Computed values

| Formula | Symmetry | Case | experiment | Method | Remark | Result |
|---|---|---|---|---|---|---|
| Pb2Se3 | R-3c | +0.5% biaxial strain in the (0001) plane | - | r²SCAN+rVV10 | - | ε⊥ (normal to the (0001) plane) -0.670 % |
| hexagonal Re3Co | P63/mmc, no. 194 | - | - | rMS-RPBEl | doubtful: it includes the strain energy of another functional's geometry | formation energy from the elements -0.05 eV per atom |
| TiNi3 | Pmmn | - | - | hybrid DFT (HSE06) | - | calculated energy band gap 0.00 eV |
| tetragonal CsCd4Bi3 | P4/mmm, no. 123 | - | - | TPSS | - | reflectance (589 nm) 52.59 %; refractive index at 589 nm 3.843; imaginary refractive index (589 nm) 2.995; refractive index at 193 nm 0.533; imaginary refractive index (193 nm) 1.597 |
| tetragonal MgTi4Co5 | P4/mmm, no. 123 | - | - | SevenNet-0 (machine-learned potential) | - | wavenumber of the lowest-lying optical phonon at the Brillouin zone centre (negative if imaginary) 57.58 cm-1 |
| hexagonal zirconium disilicide (ZrSi2) | P6222, no. 180 | - | ZrSi2 (Cmcm): Young's modulus = 262.82 GPa (293 K) | hybrid DFT (HSE06) | - | density of states within about 0.2 eV of the Fermi energy 0.326 states/eV per atom; Hill-averaged shear modulus GH 111.4 GPa; E_Hill 265.2 GPa; C11 295.2 GPa; C12 62.04 GPa; C13 47.85 GPa |
| monoclinic Mg2Ge2P3As | C2, no. 5 | - | - | DFT (PBEsol) | - | cell volume per atom 22.6 A^3/atom |
| rhombohedral PbSrPBr | R3m, no. 160 | - | - | PET-OMat-S (machine-learned potential) | without LO-TO splitting | highest-frequency Γ mode without LO–TO splitting 250 cm-1 |
| triclinic C2H6N10O2 | P-1, no. 2 | P = 4.5 GPa | - | DFT (LDA) | - | calculated direct band gap 3.131 eV |
| MgAg2HfSe4 | I-4 | - | - | DFT (PBEsol) | - | Debye temperature from elastic constants 146.9 K |
| L12 AgCu3 | Pm-3m | - | - | HSE12s | - | Hill-averaged shear modulus GH 39.02 GPa; E_Hill 104.0 GPa; C11 130.7 GPa; C12 90.06 GPa; C44 60.26 GPa; Poisson's ratio (Voigt–Reuss–Hill average) 0.333 |
| orthorhombic Hf3Ti2In3 | Immm, no. 71 | - | - | HSE03 | - | cell volume per atom 20.5 A^3/atom |
| trigonal RbCrTe2O8 | P-3, no. 147 | - | - | LDA+U | - | total magnetic moment per atom 0.25 μB/atom |
| rhombohedral Ge2BiNbO6 | R3, no. 146 | - | - | hybrid DFT (HSE06) | - | calculated energy band gap 2.63 eV |
| monoclinic VSn2S6 | C2/m, no. 12 | - | - | rVV10 | - | total magnetic moment per atom 0.11 μB/atom |
| trigonal PbMg5S4Se2 | P3m1, no. 156 | - | - | PET-OMat-S (machine-learned potential) | without LO-TO splitting | highest-frequency Γ mode without LO–TO splitting 362 cm-1 |